Formula	Symmetry	System	Method	Remark	Result
the gas-phase dissociative ionization e⁻ + InH3(SMe2) → InH3⁺ (as loosely held pieces) + Me2S + 2 e⁻	-	-	r²SCAN-D4//ωB97X-D3(BJ)	not checked against measurements	thermochemical threshold energy at 0 K 10.20 eV
BN	F-43m, no. 216	γ-line for a rigid shift of 1/2[1-10] on the (111) plane, shuffle-set slip, in-plane biaxial strain of +2% (positive = tensile)	DFT (r2SCAN)	-	slip vector length 2.604 Å
gas-phase ion-pair formation e⁻ + SbH2(NHMe) → SbH(NHMe)⁺ + H⁻ + e⁻	-	-	r²SCAN-D4//ωB97X-D3(BJ)	not checked against measurements	thermochemical threshold energy at 0 K 8.90 eV
amorphous oxide with a metal composition of In:Ga:Zn = 2:2:1	-	Ga atom (bonded to 4 O at 1.85 to 1.90 Å), quenched structure 3, no defects	r²SCAN with semicore states	such values missed their lab check; a learned potential made the glass; the sign means little, as η is near 1	quadrupole coupling C_Q of ⁷¹Ga 15.5 MHz
Ni3Sn-type MoRh3	-	monocrystalline, zero surface specularity, mean over crystallographic orientations	PBEsol + a Boltzmann size-effect model	not checked against measurements; its bulk resistivity comes from a calculation that missed its lab check	thin-film resistivity at 295 K (5 nm thick) 27.3 μΩ cm; thin-film resistivity at 295 K (10 nm thick) 22.4 μΩ cm; thin-film resistivity at 295 K (20 nm thick) 19.8 μΩ cm; thin-film resistivity at 295 K (50 nm thick) 18.2 μΩ cm
gas-phase DI channel e⁻ + RhBr(CO) → 2e⁻ + Rh(CO)⁺ + Br	-	-	PBE0-D3(BJ)//ωB97X-D3(BJ)	not checked against measurements	thermochemical threshold energy at 0 K 10.69 eV
otherwise H-covered Si(110)	-	band of the rock of CH3 bonded to Si (mixed with the wag of SiH2 bonded to C and Si; the higher in wavenumber of 2 such; 2 modes per cell) at the reacting site after the step SiH3CH3(g) → SiH2CH3* + H* (at two bonded surface atoms (bare Si and bare Si)), 1.3 nm² cell	rev-vdW-DF2	not checked against measurements; the product may have lower forms	infrared intensity (per cell, field normal to the surface) 94 km/mol
AlH(acac) on Ni(111)	-	acac: acetylacetonate	rev-vdW-DF2	this method missed its lab check	formation energy (against Al(s), CH4(g), H2O(g) and H2(g)) 1.78 eV